Computed values

F/Si(100)-(2×1) (1 ML, one F per dimer atom), surface F atom (bonded to Si, and to Al of the adsorbate; 0.1 Å above the adsorbate-free surface's top heavy atom) beside intact adsorbed AlMe3, at a coverage of 0.85/nm² by HSE06 ΔSCF on r2SCAN+rVV10 geometries (remark: its lab check passed, but had no case like this; at best metastable, as a reacted form is lower) → F 1s core-level binding energy (CLBE, from the surface's pre-adsorption vacuum level, aligned to one measured peak) 692.49 eV
defect complex V_O + 2 H near the heterointerface of an amorphous Al2O3 film on amorphous SiO2, at a depth of 0.5 Å in amorphous SiO2 from interface 1 by HSE06 (remark: one site in one model; includes a wider rearrangement of the stack; not checked against measurements) → BE (positive if bound) vs. 2 separate interstitial H 4.3 Å into a-SiO2, E_F at the a-Al2O3 gap centre 0.71 eV
elementary step cyclo[CH(SiH3)CHCHCHCH]* → C5H5* + SiH3* on HfSi(210) (Si termination, cell axes b < c < a) by optB88-vdW//rev-vdW-DF2 (remark: not checked against measurements) → reaction energy E_rxn, non-interacting separate adsorbates -0.63 eV
unsupported orthorhombic SnO2(110) film (α-PbO2 type, Pbcn, 4 cation layers), hkl in the 4.7 × 5.7 × 5.2 Å cell setting, 2 HF/39 Å² adsorbed on each face by r2SCAN+rVV10 (remark: not checked against measurements) → mean Bader charge of the cations in cation layer 1, counted inward from the surface and averaged over the two faces 2.61 e, mean Bader charge of the cations in cation layer 2, counted inward from the surface and averaged over the two faces 2.60 e